Computed values

r2SCAN+U run on Cs2KMoF6 (Fm-3m) finished: ratio of bulk to shear moduli (K/G) = 2.09, v_l = 3.80 km s⁻¹, v_t = 2.05 km s⁻¹, mean sound speed = 2.29 km s⁻¹, Debye temperature = 253 K, amorphous limit of the lattice thermal conductivity = 0.61 W/(m·K)
r²SCAN run on C2Hf3 (Fddd) finished: average QTAIM atomic volume of Hf = 15.3 Å^3, average QTAIM atomic volume of C = 14.4 Å^3
r2SCAN+rVV10 run on Sr3Au4Bi2 (C2/m) finished: average QTAIM atomic volume of Sr = 19.6 Å^3, average QTAIM atomic volume of Au = 30.0 Å^3, average QTAIM atomic volume of Bi = 35.4 Å^3
r2SCAN+rVV10 shifted to the HSE06 gap run on Li2TlLaBr6 (R3) finished: n_o(589 nm) = 1.96, n (E ∥ c, λ = 589 nm) = 1.92
HSE run on Br3LiSn (Cmc21) finished: theoretical electronic band gap = 3.55 eV
r2SCAN+U run on MgMn3O8Ti (Cm) finished: density-of-states mass of conduction electrons = 3.5 m_0, effective conduction band density of states (300 K) = 1.7e+20 cm⁻³, energy difference from the first conduction band to the next with the same spin = 0.15 eV, effective mass of a hole (m*_h) = 7.0 m_0, m_dh* = 11 m_0, effective DOS N_v (T = 300 K) = 9.1e+20 cm⁻³
r²SCAN run on Ga4La2Pd3Sn (P-4m2) finished: principal EFG component V_zz at the La site = 6.44 ×10²¹ V/m², η_Q(La) = 0.54, absolute value of eQV_zz/h at the lanthanum nucleus = 32.1 MHz, highest ν_NQR(La) = 6.66 MHz, principal EFG component V_zz at the Sn site = -10.2 ×10²¹ V/m², η_Q(Sn) = 0.00
r2SCAN+rVV10 run on Br6CsHg2Li (R-3) finished: atomic volume = 35.7 A^3/atom
r²SCAN run on AuO6Pd2Zn (Cmmm) finished: average QTAIM atomic volume of Zn = 9.7 Å^3, average QTAIM atomic volume of Pd = 12.0 Å^3, average QTAIM atomic volume of Au = 16.7 Å^3, average QTAIM atomic volume of O = 10.6 Å^3
r²SCAN run on FrCuF4 (P4/mbm) finished: energy offset between the first and second valence bands = 0.15 eV
r2SCAN+rVV10 run on AcNa2PmSe4 (P2/m) finished: principal EFG component V_zz at the Ac site = 8.50 ×10²¹ V/m², η_Q(Ac) = 0.61
r2SCAN+rVV10 run on NbOIBrCl (C2) finished: average QTAIM atomic volume of Nb = 11.3 Å^3, average QTAIM atomic volume of O = 14.7 Å^3, average QTAIM atomic volume of I = 45.1 Å^3, average QTAIM atomic volume of Br = 35.3 Å^3, average QTAIM atomic volume of Cl = 29.3 Å^3
r2SCAN shifted to the HSE06 gap run on CsK2TaO4 (I-42m) finished: direct absorption onset at α = 1 μm⁻¹ = 6.07 eV, theoretical optical absorption onset relative to E_g = 0.73 eV, direct absorption onset at α = 10 μm⁻¹ = 7.03 eV, optical absorption coefficient for vertical transitions at a wavelength of 589 nm = 0.00 per μm, ideal solar cell efficiency η (thickness L = 0.5 μm, direct absorption) = 0.0 %
r²SCAN run on Rb2Pt(CO3)2 (C2/m) finished: mean atoms-in-molecules (AIM) charge on Rb = 0.89 e, mean atoms-in-molecules (AIM) charge on Pt = 0.91 e, mean atoms-in-molecules (AIM) charge on C = 2.32 e, mean atoms-in-molecules (AIM) charge on O = -1.22 e
r²SCAN run on AuMoTi2 (P4/mmm) finished: mean atoms-in-molecules (AIM) charge on Ti = 1.25 e, mean atoms-in-molecules (AIM) charge on Mo = -1.05 e, mean atoms-in-molecules (AIM) charge on Au = -1.44 e
r2SCAN+rVV10 run on Bi2Mg5 (C2/c) finished: DOS at the Fermi level (SOC included) = 0.40 per eV per atom